First-principles data

crystal, symmetry, system, method, remark, hole eff. mass (directional harmonic avg.) [m0]
WMoO6, P21, -1.5% uniaxial strain along [010], PBEsol, doubtful, 1.659
Sc2In2Al3N7, #160, -, PBEsol, -, 0.680
CuSbCl4, C2/m, -, LDA, doubtful, 1.589
CdHg2Zn5Te8, #6, -, LDA, -, 0.119
ordered Sn0.25Si0.75O2, #143, -, PBEsol, doubtful, 2.401
beta-germanium(IV) nitride, #176, (0001) plane strained biaxially by +1.2%, PW91, doubtful, 3.419
tantala, #139, -, PBE, doubtful, 1.542
Sn3GeSi2N8, #6, "(100) plane strained biaxially by +2%, remaining dimensions unchanged", PBE, doubtful, 1.760
Ga3PAs2, #119, keeping the Al3PAs2 lattice, PW91, -, 0.106
AlBN2, Amm2, at 2 GPa, optB88-vdW, -, 1.127
Ba2ZrTiO6, P4/mmm, at 10 GPa, LDA, doubtful, 1.203
Mg2SnGeO6, #146, uniaxial [1-100] strain of -0.8%, PBEsol, doubtful, 1.838
InGaAlP3, #8, (100) plane strained biaxially by +1.5%, r2SCAN, -, 0.249
ordered SnS1.8Se0.2, -, sheet, PBEsol, -, 0.423
quartz (silicon dioxide), #154, "(0001) plane strained biaxially by +1%, remaining dimensions unchanged", LAK, doubtful, 3.266
ZnSn3O4, #99, -, LDA, -, 0.956